1. zinc-blende Si0.5Ge0.5 (space group F-43m), Zn substitutional on Si, an ordered alloy, charge 0, spin 1, about C3v symmetry, nucleus: Si with 4 Ge at 2.37 to 2.41 Å, 2.37 Å from the atom with the most spin, mean of 3 alike: PBEsol on HSE06 geometries (remark: probably depends on the cell's size) spin density integrated over the atom's Voronoi cell 0.013 electrons
2. monoclinic ZrO2 (space group P21/c), C on O's site next to F on O's site, charge 0, spin 1/2, on the O site with 4 Zr at a mean 2.21 Å and the O site with 3 Zr at a mean 2.09 Å, about C1 symmetry, nucleus: F with 3 Zr at 2.12 to 2.35 Å, part of the defect, 2.64 Å from the atom with the most spin: HSE06 (remark: this charge is never the stable one) spin density integrated over the atom's Voronoi cell 0.001 electrons, integrated p spin density inside the atomic PAW sphere 0.001 electrons
3. monoclinic HfO2, Nb substitutional on Hf next to a Si substitutional on Hf, charge -1, spin 1, about C1 symmetry, nucleus: Si with 5 O at 1.69 to 1.86 Å, part of the defect, 3.26 Å from the atom with the most spin: r2SCAN on HSE06 geometries spin density integrated over the atom's Voronoi cell 0.022 electrons
4. antiferrodistortive TiSrO3, Al substitutional on Ti next to a F substitutional on O, charge +1, spin 1/2, on the O site with 4 Sr and 2 Ti at a mean 2.49 Å, about C1 symmetry, nucleus: Sr with 11 O at 2.68 to 2.82 Å and 1 F at 2.94 Å, 2.72 Å from the atom with the most spin: DD-PBE0 on HSE06 geometries (remark: some of the distortion may be the host's own) spin density integrated over the atom's Voronoi cell -0.004 electrons
5. Si-I, Bi at a substitutional site next to N at an interstitial site, charge +1, spin 1/2, about Cs symmetry, nucleus: Si with 1 N at 1.73 Å and 3 Si at 2.30 to 2.56 Å, with the most spin: r2SCAN on HSE06 geometries (remark: sensitive to the k-mesh) spin density integrated over the atom's Voronoi cell 0.325 electrons
6. rutile (TiO2), Mg substitutional on Ti next to an O vacancy defect, charge -1, spin 1/2, about C1 symmetry, nucleus: Ti with 6 O at 1.97 to 2.05 Å, with the most spin: PBEsol on HSE06 geometries spin density integrated over the atom's Voronoi cell 0.385 electrons
7. hexagonal La2O3 (space group P-3m1), F substitutional on O next to a Hf substitutional on La, charge -1, spin 1/2, on the O site with 6 La at a mean 2.73 Å, about C1 symmetry, nucleus: La with 7 O at 2.30 to 2.90 Å, 3.7 Å from the atom with the most spin: DD-PBE0 on HSE06 geometries (remark: the cell is far too small for this state) spin density integrated over the atom's Voronoi cell 0.093 electrons
8. HfSiO4 (space group I41/amd), N substitutional on O next to a N substitutional on O, charge +1, spin 1/2, about C1 symmetry, nucleus: Hf with 6 O at 2.04 to 2.40 Å and 2 N at 2.14 to 2.25 Å, 2.14 Å from the atom with the most spin: PBEsol on HSE06 geometries (remark: a lower, rearranged state exists) spin density integrated over the atom's Voronoi cell 0.013 electrons
9. HfZrO4 (space group Pc), C on O's site next to La on Zr's site, polar orthorhombic phase, Hf and Zr in alternate (001) planes, charge 0, spin 1/2, on the O site with 1 Hf and 2 Zr at a mean 2.11 Å, about C1 symmetry, nucleus: Hf with 6 O at 1.99 to 2.28 Å and 1 C at 2.16 Å, 2.16 Å from the atom with the most spin: r2SCAN on HSE06 geometries spin density integrated over the atom's Voronoi cell -0.005 electrons
10. 4H-SiC (space group P63mc), S on C's site next to S on C's site, 4H polytype, charge +1, spin 1/2, on the hexagonal site of C and the quasi-cubic site of C, about Cs symmetry, nucleus: Si with 4 C at 1.88 to 1.89 Å, 2.73 Å from the atom with the most spin, mean of 2 alike: r2SCAN on HSE06 geometries spin density integrated over the atom's Voronoi cell 0.053 electrons
11. wurtzite GaN (space group P63mc), Fe on Ga's site next to P on N's site, charge -1, spin 2, about Cs symmetry, nucleus: P with 3 Ga at 2.20 Å and 1 Fe at 2.25 Å, part of the defect, 2.25 Å from the atom with the most spin: DD-PBE0 on HSE06 geometries spin density integrated over the atom's Voronoi cell 0.068 electrons
12. rutile SnO2, C substitutional on O, charge +3, spin 1/2, about C1 symmetry, nucleus: C with 2 O at 1.37 to 1.38 Å and 1 Sn at 2.18 Å, part of the defect and with the most spin: r2SCAN on HSE06 geometries (remark: this charge is never the stable one; a lower, rearranged state exists) spin density integrated over the atom's Voronoi cell 0.486 electrons
13. α-Al2O3, Si substitutional on Al next to a Zn substitutional on Al, charge +1, spin 1/2, about C1 symmetry, nucleus: Si with 6 O at 1.73 to 1.88 Å, part of the defect, 3.23 Å from the atom with the most spin: PBEsol on HSE06 geometries spin density integrated over the atom's Voronoi cell 0.000 electrons
14. wurtzite AlN, B substitutional on Al next to a Hf substitutional on Al, charge 0, spin 1/2, about C1 symmetry, nucleus: Hf with 5 N at 2.06 to 2.82 Å, part of the defect and with the most spin: r2SCAN on HSE06 geometries spin density integrated over the atom's Voronoi cell 0.387 electrons
15. cubic GaP, Ga on the P site, charge -1, spin 1/2, about Cs symmetry, nucleus: Ga with 1 Ga at 2.36 Å and 3 P at 2.36 to 2.40 Å, 2.36 Å from the atom with the most spin, mean of 2 alike: PBEsol on HSE06 geometries spin density integrated over the atom's Voronoi cell 0.034 electrons
16. zinc-blende InP, P on the In site next to a Si substitutional on In, charge +2, spin 1/2, about Cs symmetry, nucleus: In with 4 P at 2.54 to 2.62 Å, 2.62 Å from the atom with the most spin, mean of 2 alike: PBEsol on HSE06 geometries spin density integrated over the atom's Voronoi cell 0.007 electrons